copper diphosphide in P2$_{1}$/c | r2SCAN meta-GGA | mean phonon frequency (Cu): 138 cm-1 | mean phonon frequency (P): 321 cm-1
BiK$_{3}$Se$_{3}$ in P2$_{1}$3 | r²SCAN+rVV10 | mean phonon frequency (K): 113 cm-1 | mean phonon frequency (Bi): 83 cm-1 | mean phonon frequency (Se): 110 cm-1
C$_{4}$H$_{8}$Cl$_{2}$CoO$_{2}$ in C2/c | r²SCAN+rVV10 | mean phonon frequency (Co): 172 cm-1 | mean phonon frequency (H): 1721 cm-1 | mean phonon frequency (C): 840 cm-1 | mean phonon frequency (O): 569 cm-1 | mean phonon frequency (Cl): 167 cm-1
divanadium carbide in Pbcn | r2SCAN meta-GGA | mean phonon frequency (V): 273 cm-1 | mean phonon frequency (C): 639 cm-1
ZnBeTe2 in Pmn21 | r²SCAN+rVV10 | mean phonon frequency (Zn): 149 cm-1 | mean phonon frequency (Be): 414 cm-1 | mean phonon frequency (Te): 118 cm-1
Ca2FeN2 in C2/m | r2SCAN meta-GGA | mean phonon frequency (Ca): 215 cm-1 | mean phonon frequency (Fe): 237 cm-1 | mean phonon frequency (N): 434 cm-1
hauerite (manganese disulfide) | r2SCAN meta-GGA | mean phonon frequency (Mn): 142 cm-1 | mean phonon frequency (S): 248 cm-1
silver gallium telluride in P-4m2 | r²SCAN+rVV10 | mean phonon frequency (Ag): 83 cm-1 | mean phonon frequency (Ga): 155 cm-1 | mean phonon frequency (Te): 111 cm-1
Na3SbSe3 in P213 | r²SCAN+rVV10 | mean phonon frequency (Na): 136 cm-1 | mean phonon frequency (Sb): 122 cm-1 | mean phonon frequency (Se): 111 cm-1
AuBa$_{2}$Se in Pmmn | r²SCAN+rVV10 | mean phonon frequency (Ba): 79 cm-1 | mean phonon frequency (Au): 55 cm-1 | mean phonon frequency (Se): 105 cm-1
Ca$_{3}$K$_{2}$Si$_{3}$O$_{10}$ in C2/c | r2SCAN meta-GGA | mean phonon frequency (K): 156 cm-1 | mean phonon frequency (Ca): 212 cm-1 | mean phonon frequency (Si): 591 cm-1 | mean phonon frequency (O): 461 cm-1
In$_{3}$S$_{4}$ in Fd-3m | r2SCAN meta-GGA | mean phonon frequency (In): 104 cm-1 | mean phonon frequency (S): 198 cm-1
Cr2O5 in Pmmn | r²SCAN+U+rVV10 | mean phonon frequency (Cr): 391 cm-1 | mean phonon frequency (O): 461 cm-1
Sr$_{5}$As$_{2}$OSe in Cmc2$_{1}$ | r²SCAN+rVV10 | mean phonon frequency (Sr): 117 cm-1 | mean phonon frequency (As): 119 cm-1 | mean phonon frequency (O): 324 cm-1 | mean phonon frequency (Se): 126 cm-1
Cu$_{2}$PrSi$_{2}$ in I4/mmm | r2SCAN meta-GGA | mean phonon frequency (Pr): 124 cm-1 | mean phonon frequency (Cu): 146 cm-1 | mean phonon frequency (Si): 296 cm-1
In$_{2}$CoGeO$_{6}$ in R3 | r²SCAN+U | mean phonon frequency (Co): 204 cm-1 | mean phonon frequency (In): 174 cm-1 | mean phonon frequency (Ge): 272 cm-1 | mean phonon frequency (O): 455 cm-1
ZnErAsO in P4/nmm | r2SCAN meta-GGA | mean phonon frequency (Er): 123 cm-1 | mean phonon frequency (Zn): 139 cm-1 | mean phonon frequency (As): 153 cm-1 | mean phonon frequency (O): 437 cm-1
ScFeAg$_{2}$O$_{4}$ in P-3m1 | r²SCAN+U | mean phonon frequency (Ag): 112 cm-1 | mean phonon frequency (Fe): 222 cm-1 | mean phonon frequency (Sc): 291 cm-1 | mean phonon frequency (O): 431 cm-1
perovskite VDyO$_{3}$ | r²SCAN+U | mean phonon frequency (Dy): 133 cm-1 | mean phonon frequency (V): 313 cm-1 | mean phonon frequency (O): 439 cm-1
Ba3Ta2O7 in I4/mmm | r2SCAN meta-GGA | mean phonon frequency (Ba): 105 cm-1 | mean phonon frequency (Ta): 176 cm-1 | mean phonon frequency (O): 387 cm-1
GePO₃F in P2₁/c | r²SCAN+rVV10 | mean phonon frequency (Ge): 174 cm-1 | mean phonon frequency (P): 646 cm-1 | mean phonon frequency (O): 507 cm-1 | mean phonon frequency (F): 366 cm-1
rubidium tetrachlorocuprate in Cmce | r²SCAN+rVV10 | mean phonon frequency (Rb): 72 cm-1 | mean phonon frequency (Cu): 151 cm-1 | mean phonon frequency (Cl): 152 cm-1
Zn2Cr3O8 in P63mc | r²SCAN+U | mean phonon frequency (Zn): 180 cm-1 | mean phonon frequency (Cr): 318 cm-1 | mean phonon frequency (O): 465 cm-1
V$_{2}$TiO$_{4}$ in Fd-3m | r²SCAN+U | mean phonon frequency (Ti): 354 cm-1 | mean phonon frequency (V): 257 cm-1 | mean phonon frequency (O): 431 cm-1